Calculated properties

Calculations on BaAcO2I (space group I4mm) with DFT (r2SCAN) yield a C44 of 10.08 GPa, a Hill-averaged Poisson ratio of 0.275, a vL (polycrystal) of 3.064 km s⁻¹, a polycrystalline transverse sound velocity of 1.708 km s⁻¹ and a θD from the mean sound velocity of 187.8 K.
Calculations on Pb2RuCaO6 (space group P2_1/c) with hybrid DFT (HSE06) yield an electronic density of states near the Fermi level (within about 0.4 eV) of 0.153 states/eV per atom, a spin polarisation near the Fermi level of 89.85 % and a largest atomic spin magnetic moment of 1.546 Bohr magnetons.
With DFT (PBEsol), we obtain for arsenic at the silicon position in Al3FeSi2 (space group Pbcn) (substituted fraction x = 1/8) an electronic density of states near the Fermi level (within about 0.4 eV) of 0.248 states/eV per atom.
With HSE12s, we obtain for a two-dimensional (2D) nanosheet of Sn2ZrS2Se4 (space group Cm) (1-layer) a computed smallest direct gap of 1.758 eV.